r2SCAN+U predicts that monoclinic AcBi3Fe4O12 (actinium bismuth iron oxide) (Pm) has a largest atomic moment of 3.93 μB, a magnetisation of 0.00 T and a lead of parallel spins over the best other order of -214 meV per magnetic atom. DFT (r2SCAN) predicts that rhombohedral Mn3RhGe4 (manganese rhodium germanide) (R3) has a largest atomic moment of 3.08 μB, a magnetisation of 0.86 T, a size of the spin polarisation at Fermi level of 2 % and a lead of parallel spins over the best other order of 9 meV per magnetic atom.